Q: What does DFT (r2SCAN) give for MnPd5In4 [P4/mmm]?
A: The C_abs/V of a small sphere in water (400–700 nm) is 29 μm²/μm³ and the C_abs/V of a small sphere in water (700–1350 nm) is 4.5 μm²/μm³.

Task: estimate the r2SCAN+rVV10 result for BaLaPtTe3 [Cmcm].
Answer: C_abs/V of a small sphere in water (400–700 nm) 8.2 μm²/μm³ and C_abs/V of a small sphere in water (700–1350 nm) 7.1 μm²/μm³

Q: What does DFT (r2SCAN) give for Pd2PtSb [P4/mmm]?
A: The C_abs/V of a small sphere in water (400–700 nm) is 12 μm²/μm³ and the C_abs/V of a small sphere in water (700–1350 nm) is 4.5 μm²/μm³.

Q: What does DFT (r2SCAN) give for DyNi4Si [Cmmm]?
A: The C_abs/V of a small sphere in water (400–700 nm) is 22 μm²/μm³ and the C_abs/V of a small sphere in water (700–1350 nm) is 4.2 μm²/μm³.

Q: What does DFT (r2SCAN) give for CaRu2SiAs [I4mm]?
A: The C_abs/V of a small sphere in water (400–700 nm) is 16 μm²/μm³ and the C_abs/V of a small sphere in water (700–1350 nm) is 7.8 μm²/μm³.

Q: What does DFT (r2SCAN) give for Zr2TiRu3 [P4/mmm]?
A: The C_abs/V of a small sphere in water (400–700 nm) is 8.2 μm²/μm³ and the C_abs/V of a small sphere in water (700–1350 nm) is 4.1 μm²/μm³.

Q: What does DFT (r2SCAN) give for CaScSi2 [Amm2]?
A: The C_abs/V of a small sphere in water (400–700 nm) is 12 μm²/μm³ and the C_abs/V of a small sphere in water (700–1350 nm) is 8.2 μm²/μm³.

Q: What does DFT (r2SCAN) give for Rh10GeAs4 [R-3m]?
A: The C_abs/V of a small sphere in water (400–700 nm) is 19 μm²/μm³ and the C_abs/V of a small sphere in water (700–1350 nm) is 7.9 μm²/μm³.

Task: estimate the DFT (r2SCAN) result for Ba2Sr3In5Sn [P-6m2].
Answer: C_abs/V of a small sphere in water (400–700 nm) 19 μm²/μm³ and C_abs/V of a small sphere in water (700–1350 nm) 4.7 μm²/μm³

Task: estimate the DFT (r2SCAN) result for Ti6MoRu [I4/mmm].
Answer: C_abs/V of a small sphere in water (400–700 nm) 11 μm²/μm³ and C_abs/V of a small sphere in water (700–1350 nm) 5.0 μm²/μm³

Q: What does DFT (r2SCAN) give for BaNi3P3 [Pm-3n]?
A: The C_abs/V of a small sphere in water (400–700 nm) is 38 μm²/μm³ and the C_abs/V of a small sphere in water (700–1350 nm) is 3.9 μm²/μm³.

Q: What does DFT (r2SCAN) give for YRhAu2 [I-4m2]?
A: The C_abs/V of a small sphere in water (400–700 nm) is 13 μm²/μm³ and the C_abs/V of a small sphere in water (700–1350 nm) is 3.7 μm²/μm³.